{"formula": "CdH2P2O7", "sg": "C2/c", "xc": "r2SCAN", "elastic constant (C11) [GPa]": 123, "elastic constant (C12) [GPa]": 42.7, "elastic constant (C13) [GPa]": 49.1, "elastic constant (C22) [GPa]": 110, "elastic constant (C23) [GPa]": 39.8, "elastic constant (C33) [GPa]": 62.9}